{"compound": "amorphous SiO2 with 4.1 OH per 100 Å² of surface", "system": "reaction O-H* + Ru(cymene)(chd) → O-Ru(cymene)(chd·H)* (Ru(cymene)(chd) = (1,3-cyclohexadiene)(p-cymene)ruthenium) at a full inhibitor layer of (dimethylamino)trimethylsilane (bound by SiMe3(NMe2) + H* → SiC3H9* + C2H7N; 2.8 per nm²), less one molecule per cell,, supercell area 1.45 nm², p_gas = 10 Pa", "method": "transition-state theory on HSE06-D3(BJ)//r2SCAN+rVV10", "remark": "not checked against measurements; an unconfirmed saddle; one patch of a glass that a learned potential made; the product can fall back, so it assumes a further step that takes 1 s; the slab has a lower form; with estimated vibrations", "log10(r_net / s⁻¹) per site at 150 °C, competing reactions neglected": -18.4, "log10(r_net / s⁻¹) per site at 250 °C, competing reactions neglected": -18.0, "log10(r_net / s⁻¹) per site at 350 °C, competing reactions neglected": -17.7}